Simulation summary

Compound & Case & Functional & Remark & Work function of the unfunctionalized surface [eV] \\
\hline
bare Ta(110) & ordered monolayer of the phosphonic acid C11H25O3P (R-PO(OH)2 → RPO3H* + ½ H2, R = undecyl), 4.35 molecules per nm², 1 per cell & optB88-vdW on rev-vdW-DF2 geometries & not checked against measurements; noisy by about 0.05 eV & 4.99 \\
clean Ir(111) single-crystal surface & ordered monolayer of the phosphonic acid C12H11O3P (R-PO(OH)2 → RPO3H* + ½ H2, R = biphenyl-4-yl), grafting density 5.24 molecules/nm², 2 per simulation cell & r2SCAN+rVV10 on rev-vdW-DF2 geometries & not checked against measurements & 5.63 \\
bare TiN(100) surface & ordered monolayer of the thiol C12H23F3S (R-SH → RS* + ½ H2, R = 12,12,12-trifluorododecyl), grafting density 3.2 molecules/nm², 2 per simulation cell & optB88-vdW on rev-vdW-DF2 geometries & not checked against measurements; noisy by about 0.05 eV & 3.19 \\
clean Al(111) single-crystal surface & ordered monolayer of the carboxylic acid C8H8O2 (R-COOH → RCOO* + ½ H2, R = benzyl), grafting density 4.84 molecules/nm², 2 per simulation cell & BEEF-vdW on rev-vdW-DF2 geometries & not checked against measurements & 4.27 \\
clean Ag(111) single-crystal surface & ordered monolayer of the phosphonic acid C11H25O3P (R-PO(OH)2 → RPO3H* + ½ H2, R = undecyl), grafting density 4.63 molecules/nm², 1 per simulation cell & optB88-vdW on rev-vdW-DF2 geometries & not checked against measurements; noisy by about 0.05 eV & 4.80 \\
clean Au(111) single-crystal surface & ordered monolayer of the thiol C11H24OS (R-SH → RS* + ½ H2, R = 11-hydroxyundecyl), grafting density 4.58 molecules/nm², 1 per simulation cell & optB88-vdW on rev-vdW-DF2 geometries & not checked against measurements; noisy by about 0.05 eV; without the herringbone reconstruction & 5.46 \\
clean Rh(111) single-crystal surface & ordered monolayer of the amine C8H19N (R-NH2 → RNH2*, R = octyl), grafting density 4.02 molecules/nm², 1 per simulation cell & optB88-vdW on rev-vdW-DF2 geometries & not checked against measurements; noisy by about 0.05 eV & 5.45 \\
bare RuO$_2$(110) surface & ordered monolayer of the phosphonic acid C12H27O3P (R-PO(OH)2 → RPO3H* + H*, R = dodecyl, H* on a surface anion), grafting density 5.1 molecules/nm², 2 per simulation cell & rev-vdW-DF2 & not checked against measurements; r2SCAN+rVV10's magnetism here may be an artefact & 5.69 \\
bare Ti(0001) & ordered monolayer of the thiol C4H10S (R-SH → RS* + ½ H2, R = butyl), 5.39 molecules per nm², 2 per cell & optB88-vdW on rev-vdW-DF2 geometries & not checked against measurements; r2SCAN+rVV10's magnetism here may be an artefact; noisy by about 0.05 eV & 4.58 \\
bare RuAl(110) surface & ordered monolayer of the alkyne C12H5F17 (R-C≡CH → RCC* + ½ H2, R = 1H,1H,2H,2H-perfluorodecyl), grafting density 2.66 molecules/nm², 1 per simulation cell & optB88-vdW on rev-vdW-DF2 geometries & not checked against measurements; r2SCAN+rVV10's magnetism here may be an artefact; noisy by about 0.05 eV & 4.91 \\
clean Pd(111) single-crystal surface & ordered monolayer of the carboxylic acid C11H5F17O2 (R-COOH → RCOO* + ½ H2, R = 1H,1H,2H,2H-perfluorodecyl), grafting density 2.54 molecules/nm², 1 per simulation cell & rev-vdW-DF2 & not checked against measurements; r2SCAN+rVV10's magnetism here may be an artefact & 5.57 \\
clean Cu(100) single-crystal surface & ordered monolayer of the thiol C6HF5S (R-SH → RS* + ½ H2, R = pentafluorophenyl), grafting density 2.63 molecules/nm², 1 per simulation cell & BEEF-vdW on rev-vdW-DF2 geometries & not checked against measurements & 4.74 \\